compound	case	functional	remark	result
(001) slab in vacuum with 6 cation layers cleaved from bulk α-PbO₂-type GeO₂ (space group Pbcn)	indexed on a 4.3 × 5.3 × 4.8 Å cell, 2×1 cell, with 2 HF taken up on each face per 46 Å² cell	one-shot HSE06 on r²SCAN+rVV10 orbitals and geometries	not checked against measurements	E_surf (mean of both faces, relative to the crystal and free HF at 0 K) 0.30 J m⁻²; energy with respect to bulk rutile (P42/mnm) and gas-phase HF at 0 K 187.7 meV per cation; energy of the parent bulk crystal relative to bulk rutile (P42/mnm) 115 meV per cation; reaction energy per HF taken up by the bare film (negative if exothermic) -1.297 eV
free-standing (101) slab of tetragonal (P42/nmc) HfO₂ with 5 cation layers	indexed on a 3.6 × 3.6 × 5.2 Å cell, with 4 × (O added as a peroxide) on each face per 45 Å² cell	PBEsol on r²SCAN+rVV10 geometries	not checked against measurements; it may have no barrier to the lower form; only metastable	E_surf (mean of both faces, relative to the crystal and free O2 at 0 K) 1.91 J m⁻²; magnitude of the vacuum potential step across the slab 0.01 eV
c-CeO₂(110) (fluorite, Fm-3m, free-standing slab, 8 cation layers)	with 2 HCl taken up on each face per 42 Å² cell	one-shot HSE06 on r²SCAN+rVV10 orbitals and geometries	not checked against measurements	E_surf (mean of both faces, relative to the crystal and free HCl at 0 K) -0.08 J m⁻²; energy referenced to the cubic fluorite bulk (Fm-3m) and gaseous HCl at 0 K -25.6 meV per cation; reaction energy per HCl taken up by the bare film (negative if exothermic) -1.613 eV
free-standing (100) slab of tetragonal (P42/nmc) Hf₀.₅Zr₀.₅O₂ with 8 cation layers	indexed on a 3.6 × 3.6 × 5.2 Å cell, Hf and Zr in alternate planes, with 1 NH3 taken up on each face per 37 Å² cell	r²SCAN on r²SCAN+rVV10 geometries	not checked against measurements; it may have no barrier to the lower form; only metastable	E_surf (mean of both faces, relative to the crystal and free NH3 at 0 K) 0.99 J m⁻²; relative energy (references: bulk monoclinic P21/c and free NH₃, 0 K) 400.1 meV per cation